At the RPBE//r2SCAN+rVV10 level, the removal of one surface atom as SiCl(g) on HCl/Si(100) at a coverage of 3.4 HCl per nm², starting from the clean p(2×2) buckled-dimer surface (1.18 nm² cell) (remark: not checked against measurements; an upper bound) shows a removal energy at the easiest site found, with any ligands taken from the surface of 5.22 eV.
According to G0W0@r2SCAN + r2SCAN+rVV10 relaxation energies, interstitial Al in 2H-WSe2 in P63/mmc (remark: a lower state may be missing; not converged with the cell's size; not checked against measurements) has a (2+/+) charge transition level above the VBM of 0.16 eV.